{"formula": "fluorinated anatase TiO2(101) (5.2 terminal F nm⁻², 5.2 bridging F nm⁻²)", "case": "etch step *TiF + HF(g) → *TiF-F + H (on 1 O), where F is shared with Ti (HF splitting its H-F bond), at a site with one Ti that starts bonded to O at 1.86, O at 1.93, O at 1.93, O at 1.96, O at 2.00 and F at 1.98 Å, 1.16 nm² cell", "xc": "r2SCAN+rVV10", "remark": "the product has a lower form", "r(Ti–F) (newly formed bond, product) [angstrom]": 2.03}